We ran PBEsol on In2SbBi(010) surface (No. 11) (4.8 Å thick layer) (remark: doubtful: the cells may differ in a second way, such as a distortion that only some of them made, so their differences needn't come from the stated change) and found that its surface energy γ is 0.40 J/m2.
When the (11-20) surface of AlCu (P-6m2) (7.0 Å film) is calculated with EAM (force field), the surface energy γ is 1.45 J/m2.
We ran PBEsol on SrPbCuO3(100) surface (No. 44) (5.3 Å thick layer) and found that its surface energy γ is 1.07 J/m2.
In experiments on Fe (Im-3m), the mean surface energy is 2.1 J/m² (generally measured just below the melting point). When a (111)-oriented surface of Fe (elemental iron) (No. 225) (7.9 Å thick layer) is calculated with LDA (remark: doubtful), the surface energy γ is 3.52 J/m2.
We ran PBE on rutile vanadium(IV) oxide(001) surface (No. 136) (7.0 Å thick layer) (remark: doubtful: it includes the strain energy of another functional's geometry) and found that its surface energy γ is 1.24 J/m2.
When LaPt2GeSi(100) surface (No. 129) (6.5 Å thick layer) is calculated with PBE, the surface energy γ is 1.17 J/m2.
When the (001) surface of Pd3Ni (C2/c) (8.8 Å film) is calculated with MACE-MPA-0 (machine-learned potential), the surface energy γ is 1.42 J/m2.
When the (0001) surface of alpha-quartz GeO2 (P3221) (7.6 Å film) is calculated with PBE, the surface energy γ is 0.85 J/m2.
We ran r2SCAN on IrPtSi2(010) surface (No. 11) (5.3 Å thick layer) (remark: doubtful: it includes the strain energy of another functional's geometry) and found that its surface energy γ is 2.02 J/m2.
We ran LDA on Cu3Zn(11-20) surface (No. 166) (7.6 Å thick layer) and found that its surface energy γ is 1.79 J/m2.
When WGeSi(100) surface (No. 107) (9.8 Å thick layer) is calculated with PBE (remark: doubtful: it includes the strain energy of another functional's geometry), the surface energy γ is 2.24 J/m2.
When the (100) surface of SnSb (P4/mmm) (9.3 Å film) is calculated with PBE, the surface energy γ is 0.30 J/m2.